We ran MACE-MPA-0 (machine-learned potential) on orthorhombic Mg3CO [Cmme] (external pressure of 16 GPa) and found that its atomic volume is 12.1 Å³ per atom.
We ran DFT (PBE) on hexagonal NbW2CN2 [P-6m2] and found that its average DOS within approximately ±0.2 eV of the Fermi level is 0.297 states/eV per atom.